Computed values

formula & space group & case & method & remark & result \\
\hline
cubic GeSe & - & pressurized to 2 GPa & LDA & - & Hill-averaged shear modulus G_H 50.61 GPa; VRH-averaged elastic modulus E 124.5 GPa; stiffness matrix element C11 209.3 GPa; stiffness matrix element C12 10.51 GPa; stiffness matrix element C44 31.04 GPa; Voigt-Reuss-Hill Poisson ratio ν_VRH 0.230 \\
Ni₃PdV₂ & P4/mmm & - & PET-OMat-S (machine-learned potential) & - & Hill-averaged shear modulus G_H 72.08 GPa; VRH-averaged elastic modulus E 191.7 GPa; stiffness matrix element C11 330.1 GPa; stiffness matrix element C12 96.64 GPa; stiffness matrix element C13 137.6 GPa; stiffness matrix element C33 286.0 GPa \\
Cs5CoSeO2 & P4/mmm & - & GGA-PBEsol & - & Hill-averaged shear modulus G_H 7.84 GPa; VRH-averaged elastic modulus E 20.94 GPa; stiffness matrix element C11 36.93 GPa; stiffness matrix element C12 8.81 GPa; stiffness matrix element C13 14.45 GPa; stiffness matrix element C33 44.03 GPa \\
ZnHg₃S₄ & Amm2 & at the lattice parameters of Hg₃ZnSe₄ & GGA-PBEsol & doubtful: a control may not isolate what it is meant to, or may not be quite as described & Hill-averaged shear modulus G_H 19.39 GPa; VRH-averaged elastic modulus E 48.13 GPa \\
VCrPt6 & P4/mmm & - & MACE-MPA-0 (machine-learned potential) & - & Hill-averaged shear modulus G_H 109.7 GPa; VRH-averaged elastic modulus E 287.5 GPa; stiffness matrix element C11 404.5 GPa; stiffness matrix element C12 152.5 GPa; stiffness matrix element C13 198.8 GPa; stiffness matrix element C33 372.5 GPa \\
AgCo₄Ti₃ & R-3m & at the lattice parameters of Ti₃Co₄Cu & PET-OMat-S (machine-learned potential) & - & Hill-averaged shear modulus G_H 57.42 GPa; VRH-averaged elastic modulus E 157.8 GPa; stiffness matrix element C11 316.0 GPa; stiffness matrix element C12 170.8 GPa; stiffness matrix element C13 149.8 GPa; stiffness matrix element C33 311.0 GPa \\
VNiGe & P-62m & - & SevenNet-l3i5 (machine-learned potential) & - & Hill-averaged shear modulus G_H 49.23 GPa; VRH-averaged elastic modulus E 135.1 GPa; E − E(Pnma) 12.79 meV atom⁻¹; Voigt-Reuss-Hill Poisson ratio ν_VRH 0.372; longitudinal acoustic velocity (polycrystalline average) 5.613 km s⁻¹; transverse elastic wave velocity in the polycrystal 2.533 km s⁻¹ \\
AuYSrS₃ & P2₁/m & - & GGA-PBEsol & - & Hill-averaged shear modulus G_H 28.80 GPa; VRH-averaged elastic modulus E 74.10 GPa; Voigt-Reuss-Hill Poisson ratio ν_VRH 0.286; longitudinal acoustic velocity (polycrystalline average) 4.096 km s⁻¹; transverse elastic wave velocity in the polycrystal 2.240 km s⁻¹ \\
SnMn₂Se₄ & I-42m & at the lattice parameters of Mn₂GeSe₄ & r²SCAN & doubtful: it relaxed to a cell whose proportions differ from the given one's by over 8% & Hill-averaged shear modulus G_H 12.19 GPa; VRH-averaged elastic modulus E 32.69 GPa; highest spin magnetic moment among all atomic sites 4.315 μB; Voigt-Reuss-Hill Poisson ratio ν_VRH 0.341; longitudinal acoustic velocity (polycrystalline average) 3.211 km s⁻¹ \\
Sr2PbO4-type SnCd₂O₄ & - & - & GGA-PBEsol & - & Hill-averaged shear modulus G_H 47.98 GPa; VRH-averaged elastic modulus E 130.0 GPa; Voigt-Reuss-Hill Poisson ratio ν_VRH 0.355; longitudinal acoustic velocity (polycrystalline average) 5.305 km s⁻¹; transverse elastic wave velocity in the polycrystal 2.515 km s⁻¹ \\
TiW₅N₆ & P3m1 & - & MACE-MPA-0 (machine-learned potential) & - & Hill-averaged shear modulus G_H 56.14 GPa; VRH-averaged elastic modulus E 153.0 GPa; stiffness matrix element C11 332.1 GPa; stiffness matrix element C12 196.3 GPa; stiffness matrix element C13 140.0 GPa; stiffness matrix element C33 181.8 GPa \\
CaIrPd & Imma & - & PET-OMat-S (machine-learned potential) & - & Hill-averaged shear modulus G_H 57.15 GPa; VRH-averaged elastic modulus E 149.0 GPa; Voigt-Reuss-Hill Poisson ratio ν_VRH 0.303; longitudinal acoustic velocity (polycrystalline average) 4.481 km s⁻¹; transverse elastic wave velocity in the polycrystal 2.381 km s⁻¹; Θ_D (elastic) 299.0 K \\
Sn4GeTe5 & I4/mmm & - & PET-OMAD-S (machine-learned potential) & - & Hill-averaged shear modulus G_H 22.21 GPa; VRH-averaged elastic modulus E 56.33 GPa; stiffness matrix element C11 70.97 GPa; stiffness matrix element C12 51.42 GPa; stiffness matrix element C13 -0.51 GPa; stiffness matrix element C33 121.9 GPa \\
RhLiSe₂ & R-3m & - & MACE-MPA-0 (machine-learned potential) & - & Hill-averaged shear modulus G_H 20.31 GPa; VRH-averaged elastic modulus E 53.95 GPa; stiffness matrix element C11 113.8 GPa; stiffness matrix element C12 53.67 GPa; stiffness matrix element C13 30.87 GPa; stiffness matrix element C33 55.20 GPa \\
La2Cu6Ga & P-3m1 & - & PET-MAD-S 1.6 (machine-learned potential) & - & Hill-averaged shear modulus G_H 16.81 GPa; VRH-averaged elastic modulus E 46.98 GPa; stiffness matrix element C11 86.58 GPa; stiffness matrix element C12 65.13 GPa; stiffness matrix element C13 67.74 GPa; stiffness matrix element C33 122.8 GPa \\
SnAu₄Sb & P4mm & - & SevenNet-l3i5 (machine-learned potential) & doubtful: it relaxed to a cell whose proportions differ from the given one's by over 8% & Hill-averaged shear modulus G_H 5.40 GPa; VRH-averaged elastic modulus E 15.89 GPa; stiffness matrix element C11 102.3 GPa; stiffness matrix element C12 87.75 GPa; stiffness matrix element C13 89.36 GPa; stiffness matrix element C33 103.5 GPa \\
Y₄PbCaO₈ & F-43m & - & MACE-MPA-0 (machine-learned potential) & - & Hill-averaged shear modulus G_H 34.39 GPa; VRH-averaged elastic modulus E 92.99 GPa; stiffness matrix element C11 140.1 GPa; stiffness matrix element C12 87.06 GPa; stiffness matrix element C44 40.94 GPa; Voigt-Reuss-Hill Poisson ratio ν_VRH 0.352 \\
MnGeI₄ & C2/m & - & rVV10 & - & Hill-averaged shear modulus G_H 10.07 GPa; VRH-averaged elastic modulus E 25.94 GPa; highest spin magnetic moment among all atomic sites 4.518 μB; Voigt-Reuss-Hill Poisson ratio ν_VRH 0.288 \\
BaSiSb2O8 & C2/m & - & SevenNet-0 (machine-learned potential) & - & Hill-averaged shear modulus G_H 32.36 GPa; VRH-averaged elastic modulus E 80.38 GPa; Voigt-Reuss-Hill Poisson ratio ν_VRH 0.242; longitudinal acoustic velocity (polycrystalline average) 4.444 km s⁻¹; transverse elastic wave velocity in the polycrystal 2.593 km s⁻¹; Θ_D (elastic) 343.9 K \\
Fe₅Hf & F-43m & - & PET-OMat-S (machine-learned potential) & - & Hill-averaged shear modulus G_H 69.04 GPa; VRH-averaged elastic modulus E 181.0 GPa; stiffness matrix element C11 240.2 GPa; stiffness matrix element C12 119.3 GPa; stiffness matrix element C44 75.48 GPa; Voigt-Reuss-Hill Poisson ratio ν_VRH 0.311 \\
Ir3Si4 & C2/m & - & SevenNet-l3i5 (machine-learned potential) & - & Hill-averaged shear modulus G_H 50.56 GPa; VRH-averaged elastic modulus E 138.9 GPa; Voigt-Reuss-Hill Poisson ratio ν_VRH 0.373; longitudinal acoustic velocity (polycrystalline average) 4.878 km s⁻¹; transverse elastic wave velocity in the polycrystal 2.193 km s⁻¹; Θ_D (elastic) 295.0 K \\
SnCdK₂Cl₆ & R3 & - & PET-OMAD-S (machine-learned potential) & - & Hill-averaged shear modulus G_H 7.69 GPa; VRH-averaged elastic modulus E 21.07 GPa; stiffness matrix element C11 41.99 GPa; stiffness matrix element C12 26.95 GPa; stiffness matrix element C13 22.19 GPa; stiffness matrix element C33 27.75 GPa \\
Be₄CsAs₃ & P4/mmm & - & LDA & - & Hill-averaged shear modulus G_H 39.50 GPa; VRH-averaged elastic modulus E 95.34 GPa; stiffness matrix element C11 141.6 GPa; stiffness matrix element C12 9.40 GPa; stiffness matrix element C13 27.51 GPa \\
Cu₃MoS₄ & P-43m & at the lattice parameters of MoCu₃Se₄ & PET-OMat-S (machine-learned potential) & - & Hill-averaged shear modulus G_H 21.02 GPa; VRH-averaged elastic modulus E 48.78 GPa; stiffness matrix element C11 60.56 GPa; stiffness matrix element C12 5.62 GPa; stiffness matrix element C44 17.56 GPa; Voigt-Reuss-Hill Poisson ratio ν_VRH 0.160 \\